Simulation summary

HSE12s gives B₄N₂AsP (Pm) a lowest optical phonon at the zone centre (negative if imaginary) of 175.5 cm⁻¹.